Relaxed structures from a DFT study of these cases, among others:
- the reaction 1/2 F2(g) → F(surface) on W(110), with half a layer of O in threefold hollows (2×1), after adsorbing 3.5 F per nm²
- the reaction F(g) → F(surface) on W(110), with half a layer of O in threefold hollows (2×1), after adsorbing 3.5 F per nm²
- the reaction HF(g) → F(surface) + 1/2 H2(g) on W(110), with half a layer of O in threefold hollows (2×1), after adsorbing 3.5 F per nm²
- the removal of one surface atom as W(g) on W(110), with half a layer of O in threefold hollows (2×1), after adsorbing 3.5 F per nm²
- the removal of one surface atom as WO2F2(g) on W(110), with half a layer of O in threefold hollows (2×1), after adsorbing 3.5 F per nm²
- the removal of one surface atom as WOF4(g) on W(110), with half a layer of O in threefold hollows (2×1), after adsorbing 3.5 F per nm²
- the reaction 1/2 F2(g) → F(surface) on W(110), with half a layer of O in threefold hollows (2×1), after adsorbing 7.1 F per nm²
- the reaction F(g) → F(surface) on W(110), with half a layer of O in threefold hollows (2×1), after adsorbing 7.1 F per nm²

They can include metastable forms and reference structures, such as a clean host or a free molecule. Learned potentials proposed many of the starting structures, and made any amorphous part.

The surface at one coverage (F4O8W64), relaxed in r2SCAN+rVV10 with the first 32 atoms held:
76
Lattice="10.9511 0 0 -3.6504 10.3248 0 0 0 27" pbc="T T F"
W 0.913 1.291 2
W 3.65 1.291 2
W 6.388 1.291 2
W 9.126 1.291 2
W 0 3.872 2
W 2.738 3.872 2
W 5.475 3.872 2
W 8.213 3.872 2
W -0.913 6.453 2
W 1.825 6.453 2
W 4.563 6.453 2
W 7.301 6.453 2
W -1.825 9.034 2
W 0.913 9.034 2
W 3.65 9.034 2
W 6.388 9.034 2
W 0 0 4.235
W 2.738 0 4.235
W 5.476 0 4.235
W 8.213 0 4.235
W -0.913 2.581 4.235
W 1.825 2.581 4.235
W 4.563 2.581 4.235
W 7.301 2.581 4.235
W -1.825 5.162 4.235
W 0.913 5.162 4.235
W 3.65 5.162 4.235
W 6.388 5.162 4.235
W -2.738 7.744 4.235
W 0 7.744 4.235
W 2.738 7.744 4.235
W 5.475 7.744 4.235
W 0.894 1.31 6.494
W 3.642 1.309 6.484
W 6.371 1.302 6.508
W 9.109 1.303 6.451
W -0.018 3.884 6.508
W 2.721 3.884 6.451
W 5.457 3.891 6.494
W 8.205 3.89 6.484
W -0.931 6.473 6.494
W 1.817 6.471 6.484
W 4.545 6.465 6.508
W 7.284 6.466 6.45
W -1.843 9.046 6.508
W 0.896 9.047 6.451
W 3.632 9.054 6.494
W 6.38 9.053 6.484
W 5.395 0.022 8.687
W 8.182 0.009 8.678
W 10.814 0.169 8.699
W 1.794 2.59 8.678
W 7.261 2.562 8.686
W 9.958 2.603 8.687
W 4.426 2.75 8.699
W 0.873 5.143 8.686
W 3.569 5.184 8.687
W 6.357 5.172 8.677
W 8.989 5.331 8.699
W 5.436 7.724 8.686
W -0.031 7.753 8.678
W 8.132 7.766 8.687
W 2.601 7.912 8.699
W -0.952 10.306 8.686
O 1.376 0.945 9.863
O 6.83 0.909 9.857
O 0.442 3.491 9.857
O 5.939 3.527 9.863
O -0.449 6.108 9.863
O 5.005 6.072 9.857
O -1.383 8.653 9.857
O 4.113 8.689 9.863
F 4.272 1.014 10.166
F 8.835 3.595 10.166
F 2.447 6.176 10.166
F 7.01 8.757 10.166

The surface at one coverage (F8O8W64), relaxed in r2SCAN+rVV10 with the first 32 atoms held:
80
Lattice="10.9511 0 0 -3.6504 10.3248 0 0 0 27" pbc="T T F"
W 0.913 1.291 2
W 3.65 1.291 2
W 6.388 1.291 2
W 9.126 1.291 2
W 0 3.872 2
W 2.738 3.872 2
W 5.475 3.872 2
W 8.213 3.872 2
W -0.913 6.453 2
W 1.825 6.453 2
W 4.563 6.453 2
W 7.301 6.453 2
W -1.825 9.034 2
W 0.913 9.034 2
W 3.65 9.034 2
W 6.388 9.034 2
W 0 0 4.235
W 2.738 0 4.235
W 5.476 0 4.235
W 8.213 0 4.235
W -0.913 2.581 4.235
W 1.825 2.581 4.235
W 4.563 2.581 4.235
W 7.301 2.581 4.235
W -1.825 5.162 4.235
W 0.913 5.162 4.235
W 3.65 5.162 4.235
W 6.388 5.162 4.235
W -2.738 7.744 4.235
W 0 7.744 4.235
W 2.738 7.744 4.235
W 5.475 7.744 4.235
W 0.886 1.307 6.511
W 3.649 1.307 6.46
W 6.384 1.304 6.486
W 9.139 1.31 6.457
W -0.016 3.894 6.503
W 2.743 3.883 6.463
W 5.468 3.896 6.486
W 8.23 3.882 6.469
W -0.937 6.483 6.501
W 1.828 6.475 6.456
W 4.541 6.47 6.487
W 7.308 6.469 6.459
W 6.396 9.038 6.463
W -1.848 9.071 6.51
W 0.911 9.057 6.457
W 3.63 9.051 6.495
W 7.27 2.517 8.634
W 6.345 5.099 8.623
W 0.837 5.182 8.62
W -0.06 7.741 8.631
W 5.418 7.66 8.628
W -0.95 10.305 8.632
W 4.537 10.257 8.618
W 4.494 2.619 8.698
W 1.836 2.665 8.685
W 3.513 5.215 8.747
W 5.347 0.069 8.762
W 10.742 0.052 8.781
W 9.981 2.637 8.776
W 8.978 5.249 8.77
W 2.591 7.809 8.758
W 8.063 7.809 8.78
O 6.94 0.898 9.836
O 5.992 3.497 9.834
O 5.06 6.048 9.833
O -0.401 6.14 9.836
O 4.169 8.649 9.831
O -1.303 8.726 9.834
O 0.529 3.597 9.858
O 3.224 3.565 9.919
F 1.6 0.996 10.084
F 4.484 1.222 10.293
F 9.002 3.775 10.275
F 2.583 6.351 10.285
F 8.119 6.409 10.329
F 1.695 8.958 10.299
F 7.236 9.039 10.329
F 10.122 1.296 10.359

The surface at one coverage (F12O8W64), relaxed in r2SCAN+rVV10 with the first 32 atoms held:
84
Lattice="10.9511 0 0 -3.6504 10.3248 0 0 0 27" pbc="T T F"
W 0.913 1.291 2
W 3.65 1.291 2
W 6.388 1.291 2
W 9.126 1.291 2
W 0 3.872 2
W 2.738 3.872 2
W 5.475 3.872 2
W 8.213 3.872 2
W -0.913 6.453 2
W 1.825 6.453 2
W 4.563 6.453 2
W 7.301 6.453 2
W -1.825 9.034 2
W 0.913 9.034 2
W 3.65 9.034 2
W 6.388 9.034 2
W 0 0 4.235
W 2.738 0 4.235
W 5.476 0 4.235
W 8.213 0 4.235
W -0.913 2.581 4.235
W 1.825 2.581 4.235
W 4.563 2.581 4.235
W 7.301 2.581 4.235
W -1.825 5.162 4.235
W 0.913 5.162 4.235
W 3.65 5.162 4.235
W 6.388 5.162 4.235
W -2.738 7.744 4.235
W 0 7.744 4.235
W 2.738 7.744 4.235
W 5.475 7.744 4.235
W 7.272 6.469 6.442
W 0.903 1.287 6.461
W 3.63 1.287 6.452
W 6.373 1.303 6.491
W 9.104 1.312 6.486
W -0.011 3.875 6.493
W 2.732 3.879 6.492
W 5.443 3.901 6.485
W 8.188 3.891 6.484
W -0.935 6.447 6.471
W 1.846 6.446 6.475
W 4.549 6.468 6.524
W -1.837 9.025 6.482
W 0.907 9.041 6.477
W 3.629 9.049 6.494
W 6.369 9.064 6.476
W 4.49 2.664 8.626
W 7.173 2.715 8.645
W 0.876 5.114 8.632
W 8.19 7.799 8.643
W 5.352 0.081 8.66
W 8.134 0.057 8.732
W 10.886 0.161 8.666
W 1.76 2.528 8.66
W 9.955 2.639 8.736
W 6.321 5.273 8.705
W 8.98 5.321 8.671
W -0.012 7.707 8.701
W 2.694 7.765 8.702
W 5.435 7.809 8.67
W -0.918 10.284 8.714
F 2.537 5.907 9.728
O 5.82 3.639 9.813
O -0.458 6.046 9.846
O 1.385 0.87 9.89
O 9.556 0.984 9.911
O 0.472 3.498 9.86
O -1.388 8.607 9.865
O 4.138 8.717 9.888
F 6.841 0.956 10.128
F 3.173 3.142 10.083
F 8.696 3.566 10.14
F 6.985 8.763 10.064
O 5.391 6.33 10.194
F 4.133 0.272 10.317
F 1.328 8.018 10.284
F 4.389 4.575 11.991
F 6.891 5.413 12.07
W 5.214 6.215 12.097
F 3.564 7.027 12.075
F 5.971 7.883 12.313
F 5.206 6.04 13.93

The surface at one coverage (F12O8W64), relaxed in r2SCAN+rVV10 with the first 32 atoms held:
84
Lattice="10.9511 0 0 -3.6504 10.3248 0 0 0 27" pbc="T T F"
W 0.913 1.291 2
W 3.65 1.291 2
W 6.388 1.291 2
W 9.126 1.291 2
W 0 3.872 2
W 2.738 3.872 2
W 5.475 3.872 2
W 8.213 3.872 2
W -0.913 6.453 2
W 1.825 6.453 2
W 4.563 6.453 2
W 7.301 6.453 2
W -1.825 9.034 2
W 0.913 9.034 2
W 3.65 9.034 2
W 6.388 9.034 2
W 0 0 4.235
W 2.738 0 4.235
W 5.476 0 4.235
W 8.213 0 4.235
W -0.913 2.581 4.235
W 1.825 2.581 4.235
W 4.563 2.581 4.235
W 7.301 2.581 4.235
W -1.825 5.162 4.235
W 0.913 5.162 4.235
W 3.65 5.162 4.235
W 6.388 5.162 4.235
W -2.738 7.744 4.235
W 0 7.744 4.235
W 2.738 7.744 4.235
W 5.475 7.744 4.235
W 7.272 6.469 6.442
W 0.903 1.287 6.461
W 3.63 1.287 6.452
W 6.373 1.303 6.491
W 9.104 1.312 6.486
W -0.011 3.876 6.493
W 2.731 3.879 6.492
W 5.443 3.901 6.485
W 8.188 3.891 6.484
W -0.935 6.447 6.471
W 1.846 6.446 6.475
W 4.549 6.468 6.524
W -1.837 9.026 6.482
W 0.907 9.041 6.477
W 3.628 9.049 6.494
W 6.368 9.065 6.476
W 4.49 2.664 8.625
W 7.173 2.716 8.646
W 0.875 5.115 8.631
W 8.19 7.8 8.643
W 5.351 0.08 8.661
W 8.133 0.057 8.732
W 10.886 0.162 8.666
W 1.759 2.529 8.66
W 9.955 2.64 8.736
W 6.32 5.273 8.705
W 8.979 5.321 8.672
W -0.012 7.708 8.701
W 2.694 7.765 8.701
W 5.435 7.809 8.67
W -0.918 10.285 8.714
F 2.536 5.907 9.728
O 5.818 3.639 9.814
O -0.459 6.048 9.845
O 1.385 0.871 9.891
O 9.555 0.985 9.911
O 0.471 3.5 9.86
O -1.388 8.608 9.865
O 4.137 8.717 9.888
F 6.841 0.958 10.127
F 3.172 3.142 10.082
F 8.698 3.568 10.14
F 6.984 8.763 10.063
O 5.391 6.33 10.194
F 4.133 0.275 10.317
F 1.329 8.02 10.283
F 4.383 4.576 11.99
F 6.887 5.404 12.07
W 5.214 6.213 12.097
F 3.566 7.031 12.076
F 5.976 7.878 12.315
F 5.205 6.036 13.93

The surface at one coverage (F16O8W64), relaxed in r2SCAN+rVV10 with the first 32 atoms held:
88
Lattice="10.9511 0 0 -3.6504 10.3248 0 0 0 27" pbc="T T F"
W 0.913 1.291 2
W 3.65 1.291 2
W 6.388 1.291 2
W 9.126 1.291 2
W 0 3.872 2
W 2.738 3.872 2
W 5.475 3.872 2
W 8.213 3.872 2
W -0.913 6.453 2
W 1.825 6.453 2
W 4.563 6.453 2
W 7.301 6.453 2
W -1.825 9.034 2
W 0.913 9.034 2
W 3.65 9.034 2
W 6.388 9.034 2
W 0 0 4.235
W 2.738 0 4.235
W 5.476 0 4.235
W 8.213 0 4.235
W -0.913 2.581 4.235
W 1.825 2.581 4.235
W 4.563 2.581 4.235
W 7.301 2.581 4.235
W -1.825 5.162 4.235
W 0.913 5.162 4.235
W 3.65 5.162 4.235
W 6.388 5.162 4.235
W -2.738 7.744 4.235
W 0 7.744 4.235
W 2.738 7.744 4.235
W 5.475 7.744 4.235
W 9.103 1.301 6.446
W 1.802 6.463 6.446
W 0.884 1.302 6.473
W 3.663 1.286 6.475
W 6.365 1.277 6.507
W -0.02 3.89 6.487
W 2.711 3.896 6.47
W 5.456 3.879 6.489
W 8.212 3.889 6.491
W -0.936 6.439 6.507
W 7.313 6.448 6.475
W 4.534 6.464 6.473
W -1.845 9.041 6.489
W 0.911 9.051 6.491
W 3.631 9.053 6.487
W 6.361 9.058 6.47
W 4.534 2.641 8.647
W 7.281 2.587 8.644
W 6.32 5.161 8.639
W -0.02 7.75 8.645
W 8.185 7.803 8.647
W -0.981 10.323 8.639
W 8.165 0.062 8.706
W 10.821 0.147 8.672
W 1.743 2.625 8.657
W 9.971 2.648 8.653
W 0.865 5.224 8.706
W 3.52 5.31 8.671
W 2.67 7.811 8.652
W 5.393 7.788 8.656
F 4.244 0.877 9.785
O 1.375 0.981 9.846
O 5.968 3.514 9.831
O 0.37 3.6 9.809
F 7.894 6.039 9.785
O 5.025 6.144 9.846
O -1.332 8.677 9.831
O 4.021 8.762 9.809
F 8.705 3.347 10.034
F 1.405 8.509 10.034
F 3.221 3.439 10.123
F 6.872 8.606 10.122
O 7.205 1.074 10.206
O -0.095 6.236 10.206
F 8.834 0.384 12.057
W 7.084 1.018 12.106
F 5.37 1.689 12.101
F -0.901 4.474 12.075
F 1.534 5.547 12.056
W -0.215 6.18 12.106
F -1.93 6.85 12.102
F 2.748 9.637 12.075
F 7.669 2.75 12.312
F 0.368 7.913 12.312
F 7.139 0.852 13.942
F -0.159 6.014 13.942

The surface at one coverage (F24O8W64), relaxed in r2SCAN+rVV10 with the first 32 atoms held:
96
Lattice="10.9511 0 0 -3.6504 10.3248 0 0 0 27" pbc="T T F"
W 0.913 1.291 2
W 3.65 1.291 2
W 6.388 1.291 2
W 9.126 1.291 2
W 0 3.872 2
W 2.738 3.872 2
W 5.475 3.872 2
W 8.213 3.872 2
W -0.913 6.453 2
W 1.825 6.453 2
W 4.563 6.453 2
W 7.301 6.453 2
W -1.825 9.034 2
W 0.913 9.034 2
W 3.65 9.034 2
W 6.388 9.034 2
W 0 0 4.235
W 2.738 0 4.235
W 5.476 0 4.235
W 8.213 0 4.235
W -0.913 2.581 4.235
W 1.825 2.581 4.235
W 4.563 2.581 4.235
W 7.301 2.581 4.235
W -1.825 5.162 4.235
W 0.913 5.162 4.235
W 3.65 5.162 4.235
W 6.388 5.162 4.235
W -2.738 7.744 4.235
W 0 7.744 4.235
W 2.738 7.744 4.235
W 5.475 7.744 4.235
W 3.629 1.282 6.443
W 6.356 1.268 6.438
W 0.892 1.298 6.484
W 9.11 1.287 6.527
W -0.009 3.88 6.48
W 2.727 3.892 6.471
W 5.475 3.885 6.471
W 8.205 3.905 6.477
W -0.921 6.46 6.458
W 1.811 6.45 6.473
W 4.553 6.461 6.471
W 7.285 6.478 6.472
W -1.831 9.029 6.45
W 0.909 9.042 6.489
W 3.623 9.016 6.493
W 6.348 9.061 6.53
F 6.133 1.229 8.531
F 8.358 1.679 8.498
W 4.59 2.501 8.608
W 6.322 5.195 8.612
W -0.082 7.729 8.643
W 2.679 7.847 8.616
W -0.944 10.317 8.641
W 0.082 0.153 8.709
W 1.816 2.607 8.671
W 0.844 5.17 8.698
W 3.569 5.236 8.705
W 9.059 5.273 8.667
W 5.33 7.726 8.726
W 8.135 7.895 8.663
W -0.939 2.773 8.752
F 6.091 3.499 9.804
F 4.167 0.83 9.873
O 1.531 1.038 9.902
O 0.518 3.538 9.887
O 5.006 6.004 9.899
O -0.462 6.099 9.891
O -1.373 8.683 9.858
F 3.398 3.452 10.038
F 1.325 8.425 10.016
F 9.98 1.178 10.111
F 8.89 3.787 10.119
F 7.807 6.191 10.079
O 3.974 8.49 10.098
F 6.768 8.736 10.051
F 2.233 5.723 10.217
F 2.762 10.254 11.583
W 3.86 8.84 12.03
F 5.056 7.447 12.246
F -2.957 9.984 12.157
O 5.348 10.011 12.178
F -0.251 7.671 12.306
O 2.405 7.676 12.318
F 0.972 5.391 12.519
F -0.492 1.951 12.562
W 10.364 0.284 13.338
W 1.038 6.99 13.435
F 3.699 9.146 13.854
F 6.671 8.96 14.166
F 1.023 8.576 14.372
F 0.75 0.753 14.519
F 9.106 0.936 14.512
F 2.336 6.298 14.544
F -0.26 6.372 14.587
